- interstitial O near the interface of Al2SiO5 on GaN(0001), 3.1 Å into the amorphous Al2SiO5 from interface 2, the N face, (000-1), of GaN against Al2SiO5, bonded to 1 Al + 1 O at charge +1, bonded to 1 Al + 1 Si at charge -2: TASK (remark: one site in one model; includes a wider rearrangement of the stack; the defect moves or rebonds away from this site; the same calculation in HSE06 missed its lab check) defect effective U parameter centered on charge state -1 -0.44 eV
- interstitial oxygen near the interface between amorphous SiO2 and amorphous InGaZnO4 in model 2, distance to interface 2 = 1.1 Å, in a-SiO2, local coordination 1 In + 1 O at q = +1, 3 In at q = -2: TASK (remark: one site in one model; includes a wider rearrangement of the stack; the defect moves or rebonds away from this site; not converged with the cell's size; the same calculation in HSE06 missed its lab check) defect effective U parameter centered on charge state -1 -1.08 eV
- interstitial-type O defect near the boundary of a SiO2 layer on Si3N4, within amorphous Si3N4, 1.4 Å off interface 2, attached to 2 Si in charge state q = +2, to 2 Si in charge state q = -2: HISS (remark: one site in one model; its depth differs with its charge; the same calculation in HSE06 missed its lab check) defect effective U parameter centered on charge state -1 -1.84 eV
- interstitial hydrogen near the SiO2-on-Si0.75Ge0.25(110) interface, Si0.75Ge0.25 strained to Si, Si0.75Ge0.25 side of interface 2 at 9.4 Å, 1 Ge + 1 Si bonded (q = +1) and 1 Si bonded (q = -1): DFT-HSE06 (remark: one site in one model; includes a wider rearrangement of the stack; its depth differs with its charge; this method missed its lab check) defect effective U parameter centered on charge state 0 -0.41 eV
- Si on Hf's site near the interface of monoclinic HfO2(001) on amorphous SiO2, 0.4 Å into the monoclinic HfO2 layer from interface 2, 7-fold coordinated by O: HISS (remark: one site in one model; includes a wider rearrangement of the stack; not converged with the cell's size; the same calculation in HSE06 missed its lab check) defect effective U parameter centered on charge state -1 -0.25 eV
- Zn on Hf's site near the interface of amorphous HfO2 on amorphous InGaZn4O7, 2.5 Å into the amorphous HfO2 from interface 1, at a site bonded to 7 O: DFT-r2SCAN (remark: one site in one model; the same calculation in HSE06 missed its lab check) defect effective U parameter centered on charge state 0 0.43 eV, defect effective U parameter centered on charge state -1 -0.13 eV
- interstitial H near the Ge(001)/HfO2 interface, 0.2 Å into the amorphous HfO2 from interface 1, the upper (001) face of Ge against HfO2, bonded to 1 O at charge +1, bonded to 1 O at charge -1: DFT-HSE06 (remark: one site in one model; includes a wider rearrangement of the stack; the H stays a proton, with its electrons on the stack's own atoms; its depth differs with its charge; this method missed its lab check) defect effective U parameter centered on charge state 0 -0.40 eV
- interstitial H near the interface of SiO2 on relaxed Si0.25Ge0.75(001), on the a-SiO2 side, 5.7 Å from interface 2, bonds: 1 O at charge +1, 1 Si at charge -1: HISS (remark: one site in one model; its depth differs with its charge; the same calculation in HSE06 missed its lab check) defect effective U parameter centered on charge state 0 -1.14 eV
- near-interface oxygen interstitial in SiO2/4H-SiC(11-20), 1.1 Å into the 4H-SiC from interface 2, bonded to 2 Si at charge 0, bonded to 2 Si at charge -2: TASK (remark: one site in one model; its rebonding leaves an atom further out short of a bond; the defect moves or rebonds away from this site; not converged with the cell's size; its depth differs with its charge; the same calculation in HSE06 missed its lab check) defect effective U parameter centered on charge state -1 0.81 eV
- an O vacancy near the interface of amorphous SiO2 on β-Ga2O3(010), 5.3 Å into the β-Ga2O3 from interface 1, at a site bonded to 3 Ga: DFT-HSE06 (remark: one site in one model; this method missed its lab check) defect effective U parameter centered on charge state +1 -0.68 eV
- an O vacancy near the interface of SiO2 on relaxed Si0.5Ge0.5(001), 3.1 Å into the amorphous SiO2 from interface 1, at a site bonded to 2 Si: TASK (remark: one site in one model; not converged with the cell's size; the same calculation in HSE06 missed its lab check) defect effective U parameter centered on charge state +1 -1.85 eV
- interstitial O near the Si(111)/SiO2 interface, within amorphous SiO2, 5.6 Å off interface 2, attached to 2 Si in charge state q = 0, to 2 Si in charge state q = -2: DFT-r2SCAN (remark: one site in one model; the defect moves or rebonds away from this site; its depth differs with its charge; the same calculation in HSE06 missed its lab check) defect effective U parameter centered on charge state -1 -0.16 eV
- N_O defect near the interface between amorphous Al2O3 and the amorphous InGaZnO4 beneath it, z = 0.4 Å into a-Al2O3 (z = 0 at interface 2), bonding neighbors: 2 Al, 2 In: TASK (remark: one site in one model; includes a wider rearrangement of the stack; the same calculation in HSE06 missed its lab check) defect effective U parameter centered on charge state +1 0.77 eV, defect effective U parameter centered on charge state 0 -0.32 eV
- near-interfacial O_i defect in an a-HfO2/a-Al2O3 stack, distance to interface 1 = 5.5 Å, in a-Al2O3, local coordination 1 Al + 1 O at q = +1, 3 Al at q = -2: TASK (remark: one site in one model; the same calculation in HSE06 missed its lab check) defect effective U parameter centered on charge state 0 0.41 eV
- near-interfacial Ga_i defect in an a-Al2O3/a-InGa3Zn2O8 stack, 6.8 Å into the amorphous InGa3Zn2O8 from interface 1, bonded to 4 O at charge +3, bonded to 1 In + 3 O at charge +1: HISS (remark: one site in one model; includes a wider rearrangement of the stack; not converged with the cell's size; the same calculation in HSE06 missed its lab check) defect effective U parameter centered on charge state +2 -2.87 eV
- interstitial C near the interface of Al2O3 on 4H-SiC(0001), 4.4 Å into the 4H-SiC from interface 1, the Si face, (0001), of 4H-SiC against Al2O3, bonded to 1 C + 2 Si at charge +2, bonded to 1 C + 3 Si at charge -2: DFT-HSE06 (remark: one site in one model; this method missed its lab check) defect effective U parameter centered on charge state +1 0.68 eV, defect effective U parameter centered on charge state 0 0.64 eV, defect effective U parameter centered on charge state -1 0.53 eV
- a Ge vacancy near the interface of HfO2/SiO2 on Si0.75Ge0.25(001) strained to Si, 7.3 Å into the Si0.75Ge0.25 from interface 4, the lower (001) face of Si0.75Ge0.25 against SiO2, at a site bonded to 1 Ge + 3 Si: TASK (remark: one site in one model; a nearby site is lower; a lower state of another sort isn't counted; the defect moves or rebonds away from this site; not converged with the cell's size; the same calculation in HSE06 missed its lab check) defect effective U parameter centered on charge state +1 0.32 eV, defect effective U parameter centered on charge state 0 0.42 eV
- near-interfacial Cl_i defect in an a-HfO2/a-In3GaZn2O8 stack, located 0.3 Å inside the amorphous In3GaZn2O8 layer from interface 2, coordinated by 1 O + 1 Zn at charge +1 and by 2 Hf + 1 Zn at charge -1: TASK (remark: one site in one model; includes a wider rearrangement of the stack; the defect moves or rebonds away from this site; not converged with the cell's size; the same calculation in HSE06 missed its lab check) defect effective U parameter centered on charge state 0 -1.00 eV
- missing N atom near the interface of a Si3N4 film on GaN(1-100), in GaN, 3.4 Å from interface 2, bonded to 4 Ga atoms: DFT-HSE06 (remark: one site in one model; this method missed its lab check) defect effective U parameter centered on charge state 0 0.11 eV
- Ga vacancy near the interface of coherently strained Al0.25Ga0.75N on GaN(0001), 4.2 Å from interface 1 toward the Al0.25Ga0.75N interior, Ga-face ((0001)) GaN abutting Al0.25Ga0.75N, 4 N neighbour shell: HISS (remark: one site in one model; the defect moves or rebonds away from this site; not converged with the cell's size; a broken-symmetry spin state; the same calculation in HSE06 missed its lab check) defect effective U parameter centered on charge state +2 -1.00 eV
- Ga on Si's site near the interface of SiO2 on the polar faces of GaN, 2.0 Å into the amorphous SiO2 from interface 1, the Ga face, (0001), of GaN against SiO2, at a site bonded to 4 O: DFT-HSE06 (remark: one site in one model; involves a charge at which the stack's own anions bond to each other; this method missed its lab check) defect effective U parameter centered on charge state 0 0.48 eV
- V_Ga near the interface of SiO2 on the polar faces of Al0.25Ga0.75N, Al0.25Ga0.75N side of interface 2, the N-face (000-1) of Al0.25Ga0.75N facing SiO2, 3.9 Å in, 4 N neighbours: TASK (remark: one site in one model; a broken-symmetry spin state; the same calculation in HSE06 missed its lab check) defect effective U parameter centered on charge state 0 0.74 eV
- As vacancy near the pseudomorphic In0.5Al0.5As/In0.5Ga0.5As(001) interface, 0.7 Å into the In0.5Ga0.5As from interface 1, at a site bonded to 1 Al + 1 Ga + 2 In: HISS (remark: one site in one model; the defect moves or rebonds away from this site; not converged with the cell's size; the same calculation in HSE06 missed its lab check) defect effective U parameter centered on charge state -2 -0.17 eV
- Hf_Si point defect near the HfO2/Si(001) interface, 1.3 Å into the Si from interface 2, the lower (001) face of Si against HfO2, at a site bonded to 4 Si: DFT-r2SCAN (remark: one site in one model; includes a wider rearrangement of the stack; its depth differs with its charge) defect effective U parameter centered on charge state 0 0.95 eV